Calculated properties

| crystal | space group | functional | result |
|---|---|---|---|
| Mn3Ni3Te2O16 | No. 8 | r2SCAN+U | elastic constant (C46) 1.8 GPa |
| Ti2Ni3Ir3 | Pmmm | r²SCAN | log moment slope with log volume 5.24; hydrostatic bulk modulus 256 GPa |